Simulation summary

PBEsol on r²SCAN geometries predicts that vacancy-mediated migration of Cu in RuAl (space group Pm-3m, #221) (replacing aluminum, with an aluminum-site vacancy as its partner) (remark: the same calculation in r2SCAN missed its lab check; a structure wasn't relaxed in its final electronic state; an upper bound; the vacancy wasn't relaxed in its final electronic state) has an extrinsic diffusion activation energy (fixed vacancy concentration) of 3.10 eV.

DFT-r2SCAN gives vacancy-mediated migration of Mn in NiAl (space group Pm-3m, #221) (replacing nickel, with a nickel-site vacancy as its partner) (remark: this method missed its lab check; an upper bound) an extrinsic diffusion activation energy (fixed vacancy concentration) of 2.78 eV.